First-principles data

Crystal  Space group  Method  Atomic volume [Å³/atom]
InGaSeS2  Cmc21  r2SCAN+rVV10  23.4